Q: What does HSE06 ΔSCF give for a Si atom (bonded to 3 O at 1.64 to 1.66 Å and 1 Si at 2.32 Å; 1.4 Å from the defect's centre; 4.1 Å into the amorphous SiO2 from the interface) at an O vacancy (charge 0; 5.3 Å into the amorphous SiO2 from the interface) in a stack of (001)Si/SiO2 structure (remark: atoms' shifts narrowly missed their lab check; one small model of the interface; the frozen core made Si's shifts 12% too large in test molecules; includes this model's interface dipole)?
A: The Si 2p binding energy shift with respect to the average in the interior of defect-free silicon is 3.32 eV.